Computed values

| formula | space group | theory | result |
|---|---|---|---|
| tetragonal Al2CoMn | I4/mmm, #139 | r2SCAN | ⟨V_Bader⟩(Mn) 15.4 Å³; ⟨V_Bader⟩(Co) 19.5 Å³; ⟨V_Bader⟩(Al) 7.6 Å³ |
| orthorhombic Ge2Hf3P | Immm, #71 | r2SCAN | C44 48.0 GPa; C55 134 GPa; C66 52.3 GPa |
| Ta6W5Mn | Immm | r2SCAN | minimum Ta–W interatomic distance 2.76 Å; minimum Ta–Mn interatomic distance 2.79 Å |
| rhombohedral Ca6MgNi | R-3m, #166 | r2SCAN | minimum Ca–Ni interatomic distance 2.68 Å; minimum Ca–Mg interatomic distance 3.79 Å |
| hexagonal Ca3InO | P63/mmc, #194 | r2SCAN | color coordinate L* 77; CIE 1976 a* coordinate -5; b* coordinate in CIELAB colour space 7; colour coordinate C* (CIELAB) 8 |
| orthorhombic Ga6Mn2Sc3 | Pnma, #62 | r2SCAN | ħω_p 0.97 eV; root-mean-square Fermi velocity 1.21 ×10⁵ m/s; product of electrical resistivity ρ and carrier mean free path λ 68.8 ×10⁻¹⁶ Ω m²; lowest free-carrier plasma energy 0.86 eV; largest intraband plasma frequency 1.09 eV; ρ × λ (best axis) 57.1 ×10⁻¹⁶ Ω m² |
| monoclinic KO8TlW2 | C2/c, #15 | r2SCAN | E_form -2.05 eV/atom |
| triclinic C6H8B2O4 | P-1, #2 | r²SCAN+rVV10 | mh* (7° from a) 0.74 m_0; effective hole mass along a direction 7 degrees from the crystallographic b axis 2.4 m_0 |